Crystal, System, Method, Remark, kt2 (electromechanical coupling) [%]
w-GaN with Ca at 18.8% of the metal sites and charge-balancing vacancies at 6.25% of the N sites, "relaxed lattice parameters and positions (zero stress), one Ga39Ca9N45 SQS, no configurational averaging", DFT (r2SCAN), not checked against measurements, 4.1
wurtzite-structure GaN containing 16.7 at.% calcium and 16.7 at.% zirconium relative to total cations, "(0001) film, εxx = εyy = +2%, single SQS cell (Ga32Ca8Zr8N48)", r2SCAN+rVV10, not checked against measurements, 13.1
wurtzite-structure ZnO containing 25 at.% sodium and 25 at.% aluminum relative to total cations, "relaxed lattice parameters and positions (zero stress), one Zn24Na12Al12O48 SQS, no configurational averaging", DFT (LDA), not checked against measurements, 12.7
wurtzite-structure GaN containing 16.7 at.% magnesium and 16.7 at.% titanium relative to total cations, "(0001) film, εxx = εyy = +2%, single SQS cell (Ga32Mg8Ti8N48)", r2SCAN+rVV10, not checked against measurements, 8.5
wurtzite-structure AlN containing 8.33 at.% indium and 8.33 at.% gadolinium relative to total cations, "relaxed lattice parameters and positions (zero stress), one Al40In4Gd4N48 SQS, no configurational averaging", DFT (LDA), the same calculation in r2SCAN+rVV10 missed its lab check, 7.6
wurtzite-structure ZnO with 25% of its cation sites occupied by Cd, "(0001) film, εxx = εyy = -3%, single SQS cell (Zn36Cd12O48)", r2SCAN+rVV10, not checked against measurements, 5.0